Simulation summary

As1 Ce1 Cl1 O4 (C2/m) was studied in r²SCAN, where its hull distance equals 0.0 meV atom⁻¹, its cohesive energy equals 5.07 eV atom⁻¹ and its mass density equals 4.55 g cm⁻³.